{"formula": "CaScZn4", "sg": "Pmmm", "xc": "DFT (r2SCAN)", "ε2 at 0.5 eV excluding the intraband (Drude) term": 78, "ε2 at 0.75 eV excluding the intraband (Drude) term": 53, "ε2 at 1 eV excluding the intraband (Drude) term": 32, "ε2 at 1.25 eV excluding the intraband (Drude) term": 20, "ε2 at 1.5 eV excluding the intraband (Drude) term": 15, "ε2 at 2 eV excluding the intraband (Drude) term": 12}
{"formula": "AlB2LiO5", "sg": "C2/c", "xc": "DFT (r2SCAN)", "hull distance [meV/atom]": 18, "cohesive energy per atom [eV atom⁻¹]": 6.30, "density [g cm⁻³]": 2.23, "lab value": "density = 2.229 g/cm³ (X-ray density, powder XRD)"}
{"formula": "Al4Fe5Si", "sg": "P4/mmm", "xc": "DFT (r2SCAN)", "occupation n_3d per Fe atom": 7.0, "EF-referenced center of mass of the occupied Fe 3d partial DOS [eV]": -1.97, "occupation n_3p per Al atom": 2.4, "EF-referenced center of mass of the occupied Al 3p partial DOS [eV]": -4.01, "occupation n_3p per Si atom": 2.8, "EF-referenced center of mass of the occupied Si 3p partial DOS [eV]": -5.01}
{"formula": "Ag2CuF6Sr", "sg": "P21/c", "xc": "DFT (r2SCAN)", "conduction-band effective mass along b [m₀]": 7.8, "effective mass of electrons along the crystallographic a axis [m₀]": 9.8}
{"formula": "CdCuLuPd", "sg": "F-43m", "xc": "DFT (r2SCAN)", "unscreened free-carrier plasma energy ħω_p [eV]": 6.59, "lowest plasmon energy [eV]": 12.05, "plasmonic FOM (−Re ε/Im ε) at 633 nm": 3.3, "fraction of incident sunlight absorbed by an opaque specimen [%]": 24, "daylight transmission at 10 nm thickness [%]": 64, "interband ε2 averaged over 800–2500 nm": 34}
{"formula": "Ca2HfZrO6", "sg": "P21/c", "xc": "DFT (r2SCAN)", "compression modulus [GPa]": 167}
{"formula": "C4PZr6", "sg": "Cmcm", "xc": "DFT (r2SCAN)", "plasma frequency ωp [eV]": 2.49, "root mean square (RMS) electron velocity on the Fermi surface [×10⁵ m/s]": 4.35, "figure of merit ρ0λ [×10⁻¹⁶ Ω m²]": 36.2, "lowest plasma frequency ωp [eV]": 1.42, "maximum plasma frequency [eV]": 2.98, "ρλ along the most favorable axis [×10⁻¹⁶ Ω m²]": 26.9}
{"formula": "Cl6Ra2V", "sg": "P21/c", "xc": "hybrid DFT (HSE06)", "computed VBM–CBM gap [eV]": 3.8}
{"formula": "NiSi2Ti2", "sg": "C2/m", "xc": "DFT (r2SCAN)", "reflectivity (450 nm) [%]": 48, "reflectivity (550 nm) [%]": 49, "reflectivity (633 nm) [%]": 51, "reflectivity (650 nm) [%]": 52}
{"formula": "Ca2InPt2Sn3", "sg": "Cm", "xc": "DFT (r2SCAN)", "enthalpy of formation [eV atom⁻¹]": -0.8}
{"formula": "Ag2Ga13", "sg": "R-3m", "xc": "DFT (r2SCAN)", "cell volume per atom [A^3/atom]": 19}
{"formula": "MgSe3Y2", "sg": "I4/mmm", "xc": "DFT (r2SCAN)", "remark": "metallic, and in good metals electrons carry most of the heat", "B/G": 1.64, "vl [km/s]": 5.13, "transverse sound velocity [km/s]": 2.97, "average speed of sound [km/s]": 3.30, "Debye temperature θD [K]": 345, "minimum phonon thermal conductivity [W m-1 K-1]": 0.76}
{"formula": "Al5Co2Zr4", "sg": "P2/m", "xc": "DFT (r2SCAN)", "occupation n_4d per Zr atom": 3.2, "EF-referenced center of mass of the occupied Zr 4d partial DOS [eV]": -2.11, "occupation n_3d per Co atom": 7.8, "EF-referenced center of mass of the occupied Co 3d partial DOS [eV]": -2.14, "occupation n_3p per Al atom": 2.2, "EF-referenced center of mass of the occupied Al 3p partial DOS [eV]": -2.68}
{"formula": "CaLa2Se4", "sg": "I-42d", "xc": "hybrid DFT (HSE06)", "computed minimum direct band gap [eV]": 2.60, "computed band gap in the presence of spin-orbit coupling [eV]": 2.43, "computed SOC-corrected minimum direct gap [eV]": 2.43}
{"formula": "CrFHoO4", "sg": "C2/m", "xc": "r2SCAN shifted to the HSE06 gap", "remark": "4f levels left out", "direct absorption onset at α = 1 μm⁻¹ [eV]": 3.99, "computed optical absorption onset relative to Eg [eV]": 0.23, "direct absorption onset at α = 10 μm⁻¹ [eV]": 4.11, "direct optical absorption coefficient α at λ = 589 nm [per μm]": 0.00, "maximum theoretical PV efficiency for a 0.5-micrometer-thick absorber (direct absorption only) [%]": 0.0}
{"formula": "Ti6Sb2N", "sg": "P-3m1", "xc": "DFT (r2SCAN)", "occupation n_3d per Ti atom": 3.0, "EF-referenced center of mass of the occupied Ti 3d partial DOS [eV]": -1.62, "occupation n_5s per Sb atom": 1.5, "EF-referenced center of mass of the occupied Sb 5s partial DOS [eV]": -10.77, "occupation n_5p per Sb atom": 3.8, "EF-referenced center of mass of the occupied Sb 5p partial DOS [eV]": -4.14}